Computed values

crystal; system; functional; remark; gain of s electrons in the atom's sphere (relative to the same atom without the defect)
a-InGaZnO4 model prepared by cooling at 270 K/ps; "Ga atom (with a share of the trapped electrons; neighbours O at 1.89, 1.90 and 1.91 Å; nearest metal Ga at 2.37 Å; 2.28 Å from the defect) at interstitial H (charge -1; as a hydroxyl; nearest metals Ga at 2.3 Å, Ga at 2.6 Å, In at 2.9 Å, Ga at 2.9 Å and Zn at 3.0 Å)"; r²SCAN; "a learned potential made the glass; metals trap two of the electrons, and in HSE06 such forms are almost never as stable as charge +1; includes a lasting rearrangement of the glass"; 0.13